r2SCAN shifted to the HSE06 gap predicts that BeInAlSe4 [#82] has an ordinary refractive index at 589 nm of 2.65 and a refractive index nc at 589 nm of 2.59.

As measured, FeNi2 (awaruite, Pm-3m) has a density of 8.1 g/cm³ (natural mineral, specific gravity, minor Co, S and SiO2). r2SCAN predicts that FeNi2 [#12] has a modulus of elasticity in shear of 87.7 GPa, a Young modulus of 230 GPa, a ν of 0.31, a ρ of 8.71 g/cm3, a bulk modulus of elasticity of 199 GPa and an AU of 1.3.

HSE06 gives C14H26CoO6 [#2] a calculated bandgap of 3.85 eV.

r2SCAN predicts that LaScPt2Al [#119] has a L* (CIELAB colour) of 76, a CIELAB a* of -3, a b* value of 17 and a chroma C* of 17.

r2SCAN+U+rVV10 gives CrBrCl2 [C2/m] an in-plane hole effective mass of 3.0 m₀, a m*_DOS,h of 1.9 m₀, an effective density of states in the valence band at 300 K of 6.5e+19 cm⁻³, a separation of the two highest valence bands in the VBM spin channel of 0.31 eV and a ΔE to VB top of opposite spin of 0.50 eV.

HSE06 predicts that Hf2CoCuGe2 [#156] has a calculated bandgap of 0.00 eV.

r2SCAN+rVV10 gives Ce2BiSbTe2 [#115] a volume of 30.8 Å3/atom.

r2SCAN+rVV10 predicts that C16H14N2OS2 [#5] has a valence-band separation Ev1 − Ev2 of 0.01 eV.

r2SCAN predicts that zirconium diphosphate [#14] has an electron density-of-states effective mass of 1.9 m₀, an electron effective density of states (Nc) at 300 K of 6.4e+19 cm⁻³, an energy separation between the two lowest conduction bands of 0.00 eV, an effective mass (holes) of 4.1 m₀, a m*_DOS,h of 5.9 m₀ and an effective density of states in the valence band at 300 K of 3.6e+20 cm⁻³.

HSE06 predicts that InSnS2Br [#11] has a calculated direct band gap of 2.03 eV, a calculated band-gap energy (incl. SOC) of 1.95 eV and a calculated SOC-corrected minimum direct gap of 2.02 eV.

r2SCAN predicts that Pd7Bi2 [#136] has an absorptive part of the interband relative permittivity at 3 eV of 11 and an absorptive part of the interband relative permittivity at 5 eV of 7.7.

r2SCAN gives Rh3In2Ga [#65] a real part of the relative permittivity at 633 nm of 0.65 and an imaginary dielectric function ε2(633 nm) of 15.